DFT results

HSE06 gives GaLaTe2 in Pmc21 a calculated VBM–CBM gap of 0.0 eV.

r2SCAN+rVV10 predicts that CuVP2Se6 in P1 (remark: the magnetic order is undecided) has a site magnetic moment (max.) of 1.92 μB, a μ_0M_s of 0.10 T and an E(lowest non-FM order) − E(FM) of 1 meV per magnetic atom.

r2SCAN+rVV10 predicts that GaLa3MnSe7 in P63 has a magnetic moment per atom of 0.0 μ_B/atom.

r2SCAN predicts that ErO19Ta7 in P-6c2 has a formation energy of -3.2 eV per atom.

PBEsol gives the Rh2Sc3Y2(001) surface in C2/m a specific surface energy of 1.2 J/m^2.

PBEsol predicts that the CrB-type AlHf(061) surface has a specific surface energy of 2.0 J/m^2.

r2SCAN predicts that neutral V_In in β-indium monoselenide in P63/mmc has a net magnetic moment of the vacancy supercell relative to the pristine supercell of 0.00 μB.

HSE06 predicts that witherite (barium carbonate) in Pnma has a calculated E_g (direct) of 6.28 eV and a calculated band gap with SOC of 6.28 eV.